{"compound": "GaH4Na", "space_group": "#141", "method": "r²SCANh", "mass that the first step gives off as H2 [%]": 2.08}
{"compound": "AlH4Li", "space_group": "#62", "method": "DFT-r2SCAN", "mass that the first step gives off as H2 [%]": 5.31}